At the r2SCAN on HSE06 geometries level, an aluminum dopant on a gallium site paired with a beryllium dopant on a gallium site in hexagonal GaN (charge 0, spin 1/2, about Cs symmetry, nucleus: Ga with 4 N at 1.94 to 1.95 Å, 4.39 Å from the atom with the most spin, mean of 2 alike) (remark: the isotropic part lacks core polarization; in a test radical the isotropic part was over 25% off the all-electron value) shows a Fermi contact term for ⁶⁹Ga of -9.53 MHz and a dipolar hyperfine coupling T(⁶⁹Ga) (A∥ = A_iso + 2T) of 0.80 MHz.

At the DD-PBE0 on HSE06 geometries level, Li on Ga's site next to interstitial H in beta-Ga2O3 (space group C2/m) (charge +1, spin 1, on the Ga site with 4 O at a mean 1.84 Å, about Cs symmetry, nucleus: Ga with 4 O at 1.82 to 1.85 Å, 3.25 Å from the atom with the most spin) (remark: the isotropic part lacks core polarization) shows a Fermi contact term for ⁶⁹Ga of -20.1 MHz and a dipolar hyperfine coupling T(⁶⁹Ga) (A∥ = A_iso + 2T) of 0.42 MHz.

At the HSE06 level, a gallium-on-arsenic antisite paired with the hydrogen interstitial in zinc blende GaAs (space group F-43m) (charge 0, spin 1/2, about Cs symmetry, nucleus: Ga with 4 As at 2.45 to 2.47 Å, 6.22 Å from the atom with the most spin, mean of 2 alike) (remark: the isotropic part lacks core polarization) shows a Fermi contact term for ⁶⁹Ga of 31.3 MHz and a dipolar hyperfine coupling T(⁶⁹Ga) (A∥ = A_iso + 2T) of 5.68 MHz.